First-principles data

1. Sc2GaAl3N6 (Cm), neutral N vacancy (next to 1 Al, 1 Ga and 2 Sc), 36-atom cell: GGA-PBEsol mean outward shift of the defect site's first shell of neighbours -0.102 Å, largest shift of a host atom 0.148 Å
2. NbTaLi₂O₆ (No. 146), neutral Nb on the Li site (NbLi) (site 1 of 2), simulation box of 40 atoms: GGA-PBE mean outward shift of the defect site's first shell of neighbours -0.007 Å, largest shift of a host atom 0.125 Å
3. InGa2As3 (Cm), neutral Ga vacancy, 30-atom cell: GGA-PBE mean outward shift of the defect site's first shell of neighbours -0.243 Å, largest shift of a host atom 0.301 Å
4. NiCo₂Si₆ (No. 164), neutral vacant Ni site (VNi), simulation box of 36 atoms: GGA-PBE mean outward shift of the defect site's first shell of neighbours -0.077 Å, largest shift of a host atom 0.103 Å
5. Al₄As₃Bi (No. 156), neutral vacant Al site (VAl) (site 3 of 4), simulation box of 32 atoms: GGA-PBEsol mean outward shift of the defect site's first shell of neighbours -0.461 Å, largest shift of a host atom 1.848 Å
6. pyrochlore Mn₂Y₂O₇, neutral vacant O site (VO) (next to 4 Y), simulation box of 44 atoms: GGA-PBEsol mean outward shift of the defect site's first shell of neighbours 0.015 Å, largest shift of a host atom 0.083 Å
7. Li2AgSn (Fm-3m), neutral Ag-on-Sn antisite, 32-atom cell: r²SCAN mean outward shift of the defect site's first shell of neighbours -0.043 Å, largest shift of a host atom 0.043 Å
8. corundum-type V2O3 (R-3c), neutral O vacancy, 40-atom cell: GGA-PBE mean outward shift of the defect site's first shell of neighbours -0.053 Å, largest shift of a host atom 0.078 Å
9. pyrite-type palladium diantimonide, neutral Sb on the Pd site (SbPd), simulation box of 24 atoms: GGA-PBEsol mean outward shift of the defect site's first shell of neighbours 0.209 Å, largest shift of a host atom 0.209 Å
10. Ti3Ta3Ru4Cu2 (P-3m1), neutral Ti vacancy (8-fold site), 36-atom cell: r²SCAN mean outward shift of the defect site's first shell of neighbours 0.028 Å, largest shift of a host atom 0.096 Å
11. MoVB₄ (No. 47), neutral vacant B site (Va_B) (site 2 of 2), simulation box of 24 atoms: GGA-PBEsol mean outward shift of the defect site's first shell of neighbours -0.030 Å, largest shift of a host atom 0.045 Å
12. AlSrGe (No. 187), neutral vacant Sr site (VSr), simulation box of 24 atoms: r²SCAN mean outward shift of the defect site's first shell of neighbours -0.155 Å, largest shift of a host atom 0.509 Å
13. NaPdPSe4 (Fmmm), neutral P-on-Pd antisite, 28-atom cell: GGA-PBEsol mean outward shift of the defect site's first shell of neighbours 0.010 Å, largest shift of a host atom 0.095 Å
14. WTaSSe₃ (No. 156), neutral vacant Se site (VSe) (site 2 of 3), simulation box of 24 atoms: PBE+D3(BJ) mean outward shift of the defect site's first shell of neighbours 0.160 Å, largest shift of a host atom 0.377 Å
15. Sn₂TiSe₆ (No. 164), neutral vacant Ti site (VTi), simulation box of 36 atoms: PBE+D3(BJ) mean outward shift of the defect site's first shell of neighbours -0.082 Å, largest shift of a host atom 0.642 Å
16. VTi₂CN₂ (No. 156), neutral vacant N site (Va_N) (next to 6 Ti), simulation box of 24 atoms: GGA-PBEsol mean outward shift of the defect site's first shell of neighbours 0.053 Å, largest shift of a host atom 0.059 Å